Within r²SCAN+rVV10, the reaction Bi (second layer) + Ge (top layer) → Bi (top layer) + Ge (second layer) (direct exchange between the top two layers; the two bonded atoms swap places directly, with no adatom or vacancy to help) on otherwise bare Si(001)-2×1 surface with a full top layer of Ge atoms (2.36 nm² cell) (remark: not checked against measurements) is found to have a reaction energy of -1.16 eV.
Within RPBE//rev-vdW-DF2, the reaction CHCHCO* → CCHCO* + H* on Ni(111) (remark: not checked against measurements) is found to have a reaction energy (each species adsorbed separately) of 0.14 eV.